Compound  System  Method  Remark  Result
Ge(100)-(2×1), with one H on each dimer atom  etch step (*Ge)2(*GeH)Ge• + Br2(g) → (*Ge)2(*GeH)GeBr + Br(g) (the dangling bond taking Br from Br2), 1.28 nm² cell  HSE06-D3(BJ)//r2SCAN+rVV10  not checked against measurements; other bonds change too  energy required to desorb the volatile reaction product 1.21 eV
α-quartz SiO₂(101̄0) at 7.6 vicinal silanol groups/nm²  etch step (*O)3Si(OH) + H2O(g) + H2O(g) → (*O)2Si(OH)2 + *OH + H2O(g) (H2O breaking the Si-O back bond, with a second H2O as the proton's relay), 1.31 nm² supercell  RPBE//r2SCAN+rVV10  not checked against measurements; a better way to the gas may need less  energy required to desorb the volatile reaction product 0.39 eV
Si(110), with one F on each top Si atom  etch step (*Si)SiF3 + Br(g) → *Si• + SiBrF3(g) (Br• breaking the last Si-Si back bond; once the site has reacted with 2 F2), 1.25 nm² cell  r2SCAN+rVV10  not checked against measurements  energy of the desorbed gaseous product relative to its adsorbed state 0.39 eV
β-Si₃N₄(0001) functionalized with 6.0 NH₂ and 6.0 NH per square nanometer  reaction N-H* + TiCp(NMe2)3 → N-Ti(C5H5)(NMe2)2* + HNMe2 (first ligand exchange), 1.50 nm² surface cell  rev-vdW-DF2//r2SCAN+rVV10  not checked against measurements; includes a rearrangement after desorption  energy change on desorption of the product molecule (adsorbed → gas) -0.61 eV